{"compound": "SnPbTe2", "space_group": "P4/mmm", "method": "HSE06 hybrid DFT", "ΔE_mix vs. Fm-3m PbTe and Fm-3m SnTe [meV/atom]": 6.751}